- orthorhombic Ga3AlP4 [Pmm2], [001] axis strained uniaxially by -2%: PBE+D3(BJ) calculated minimum direct energy gap 1.500 eV